{"formula": "gas-phase ion-pair formation e⁻ + Mg(NMe2)(OH) → Mg(NMe2)⁺ + OH⁻ + e⁻", "xc": "r2SCAN-D4//ωB97X-D3(BJ)", "remark": "not checked against measurements; a ground state's spin is unsure", "thermochemical threshold energy at 0 K [eV]": 9.56}
{"formula": "In2O3 (Ia-3) with Ta on 3.12% of the In sites (9.5×10²⁰ cm⁻³)", "case": "periodic array of neutral dopants, site beside 6 O, at the undoped r2SCAN lattice, site symmetry 2", "xc": "r²SCAN", "remark": "not checked against measurements; another form is close in energy, and other methods may prefer it", "change from spin-orbit coupling in the Fermi level's depth in the band (undoped host with as many electrons in rigid bands) [eV]": -0.002}
{"formula": "rutile SnO2", "sg": "P42/mnm", "case": "Y on Sn's site, charge -1, no free-carrier scattering, 1e20 defects/cm³, averaged over directions", "xc": "PBEsol (partly with r2SCAN force constants) + T-matrix and Boltzmann transport", "remark": "the same calculation in r2SCAN missed its lab check on dopants that give free carriers; the defect's scattering is probably a little low", "lattice thermal conductivity at 300 K (free paths limited by boundaries to 20 nm) [W/(m K)]": 9.92, "lattice thermal conductivity at 300 K (free paths limited by boundaries to 100 nm) [W/(m K)]": 17.9, "lattice thermal conductivity at 300 K (free paths limited by boundaries to 1000 nm) [W/(m K)]": 27.0}
{"formula": "gas-phase dissociative electron attachment e⁻ + BH2(OtBu) → BH2 + OtBu⁻", "xc": "CCSD(T)//ωB97X-D3(BJ)", "remark": "not checked against measurements", "thermochemical threshold energy at 0 K [eV]": 4.17}
{"formula": "ordered Ga0.125Al0.875N", "sg": "Cm, monoclinic", "case": "Co interstitial (Co_i), ordered alloy", "xc": "HSE", "remark": "a lower state may be missing; less sure for a partly filled d or f shell; a charge may not be stable; the host's gap may be too narrow; this method missed its lab check", "transition level above valence band (+3/+2) [eV]": 0.16, "transition level below conduction band (+3/+2) [eV]": 5.07}
{"formula": "single tungsten adatom on Ta(110) whose surface layer is a quarter In", "xc": "GGA-PBEsol", "remark": "not checked against measurements; the added element's arrangement is assumed", "barrier for exchange with a surface atom [eV]": 1.000}
{"formula": "reaction N2* → 2 N* on Si-terminated hexagonal MoSi2(10-11)", "xc": "harmonic transition-state theory on rev-vdW-DF2", "remark": "this method missed its lab check on barriers", "log10 of the backward rate constant in s⁻¹ (300 °C, per site at unit coverages)": -0.6, "log10 of the reaction probability per collision from the gas (300 °C)": -8.8}
{"formula": "adsorption system of Al2Cl6 on hydroxylated Al2O3(0001) (α phase), 15.3 bridging OH nm^-2", "case": "molecularly adsorbed at 0.73 per nm²", "xc": "r2SCAN+rVV10", "remark": "partly dissociated, with a bond stretched by over 18%", "net Bader charge on the adsorbate [e]": 0.07, "vacuum level shift on adsorption [eV]": 2.71}